r²SCAN gives a vacancy of S in zinc-blende ZnS [F-43m] (net spin 1 μB at charge -1 and 0 μB at charge -2) a mass-weighted displacement ΔQ between charge states -1 and -2 of 3.52 amu^½ Å and a largest atomic displacement between the -1 and -2 charge states of 0.21 Å. HISS gives the hydrogen-vacancy pair (H_i–V_Ga) in β-gallium oxide [#12] (Ga site with 4 O ligands, mean bond length 1.84 Å, net spin moment 1 μB when the charge is -1 and 0 μB when it is -2, metastable geometry at charge -2) a mass-weighted displacement ΔQ between charge states -1 and -2 of 2.52 amu^½ Å and a largest atomic displacement between the -1 and -2 charge states of 0.18 Å. HSE predicts that H_i in the interfacial region of SiO2 on Si(110) (depth of 4.4 Å in amorphous SiO2 from interface 1, 1 O neighbor(s) in charge state +1, 1 Si neighbor(s) in charge state -1) (remark: one site in one model; one charge is only metastable; its rebonding leaves an atom further out short of a bond; this method missed its lab check; includes rebonding) has a mass-weighted displacement ΔQ between charge states 0 and -1 of 6.1 amu^½ Å. HSE gives interstitial oxygen near the SiO2-on-Si0.75Ge0.25(001) interface, Si0.75Ge0.25 strained to Si (0.8 Å into the Si0.75Ge0.25 from interface 2, 2 Si neighbours at charge 0, 2 Si at charge -2) (remark: one site in one model; one charge is only metastable; its rebonding leaves an atom further out short of a bond; this method missed its lab check; includes rebonding) a mass-weighted displacement ΔQ between charge states 0 and -2 of 13.5 amu^½ Å. DD-r²SCAN gives the aluminum-aluminum pair (Al_Hf–Al_Hf) in monoclinic hafnium oxide [#14] (net spin moment: 2 μB for charge +2, 1 μB for charge +1) (remark: the same atoms are lower as another defect) a mass-weighted displacement ΔQ between charge states +2 and +1 of 3.53 amu^½ Å and a largest atomic displacement between the +2 and +1 charge states of 0.34 Å. HISS gives a zinc-on-silicon substitution in 3C-silicon carbide (net spin moment: 3 μB for charge +1, 2 μB for charge 0) a mass-weighted displacement ΔQ between charge states +1 and 0 of 1.22 amu^½ Å and a largest atomic displacement between the +1 and 0 charge states of 0.12 Å. HSE predicts that an yttrium-on-indium substitution in c-indium oxide (In site, CN = 6 (O), d_avg = 2.19 Å, M = 1 μB (q = +1), 0 μB (q = 0)) has a mass-weighted displacement ΔQ between charge states +1 and 0 of 2.87 amu^½ Å and a largest atomic displacement between the +1 and 0 charge states of 0.25 Å. r²SCAN predicts that Nb on C's site in C [Fd-3m] (net spin 1 μB at charge 0 and 2 μB at charge -1) has a mass-weighted displacement ΔQ between charge states 0 and -1 of 0.28 amu^½ Å and a largest atomic displacement between the 0 and -1 charge states of 0.02 Å. HISS predicts that a manganese-on-hafnium substitution in zircon-type hafnium silicate (net spin moment: 5 μB for charge +2, 4 μB for charge +1) (remark: the spin is unsure) has a mass-weighted displacement ΔQ between charge states +2 and +1 of 5.24 amu^½ Å and a largest atomic displacement between the +2 and +1 charge states of 0.80 Å. HSE predicts that interstitial O near the interface of orthorhombic Hf0.5Zr0.5O2(100) on amorphous Al2O3 (4.1 Å into the amorphous Al2O3 from interface 1, bonded to 3 Al at charge 0, bonded to 3 Al at charge -2) (remark: one site in one model; a metastable level; the defect moves or rebonds away from this site; its depth differs with its charge; this method missed its lab check; includes rebonding) has a mass-weighted displacement ΔQ between charge states 0 and -1 of 19.9 amu^½ Å. DD-r²SCAN gives the fluorine-selenium pair (F_i–Se_Si) in Si (silicon) (net spin moment: 0 μB for charge +1, 1 μB for charge 0) (remark: it has rearranged away from the named sites) a mass-weighted displacement ΔQ between charge states +1 and 0 of 2.07 amu^½ Å and a largest atomic displacement between the +1 and 0 charge states of 0.39 Å. HSE predicts that the tin-aluminum pair (Sn_Si–Al_Si) in alpha-quartz silica [#154] (total magnetization (μB): 2 for q = +1, 1 for q = 0, metastable minimum for q = 0) has a mass-weighted displacement ΔQ between charge states +1 and 0 of 4.25 amu^½ Å and a largest atomic displacement between the +1 and 0 charge states of 0.24 Å. HSE gives H_i near the a-La2O3/a-HfO2 interface (site in a-La2O3 at 0.1 Å from interface no. 1, bound to 1 O in the +1 state and to 1 Hf plus 2 La in the -1 state) (remark: one site in one model; this method missed its lab check; includes rebonding) a mass-weighted displacement ΔQ between charge states +1 and -1 of 9.7 amu^½ Å. DD-r²SCAN predicts that a carbon-on-oxygen substitution in MgO (magnesium oxide) (net spin moment: 0 μB for charge +4, 1 μB for charge +3) (remark: it has rearranged away from the named sites; one charge is never the lowest (negative U); an unsure charge correction) has a mass-weighted displacement ΔQ between charge states +4 and +3 of 4.24 amu^½ Å and a largest atomic displacement between the +4 and +3 charge states of 0.53 Å. HISS gives Sc on Al's site next to a vacancy of Al in wurtzite AlN [P63mc] (net spin 3 μB at charge 0 and 2 μB at charge -1) (remark: the spin is unsure) a mass-weighted displacement ΔQ between charge states 0 and -1 of 1.86 amu^½ Å and a largest atomic displacement between the 0 and -1 charge states of 0.17 Å. DD-r²SCAN gives a silicon-on-hafnium substitution in HfZrO4 (HZO) [#7] (total magnetization (μB): 0 for q = 0, 1 for q = -1, metastable minimum for q = 0) a mass-weighted displacement ΔQ between charge states 0 and -1 of 5.23 amu^½ Å and a largest atomic displacement between the 0 and -1 charge states of 0.52 Å.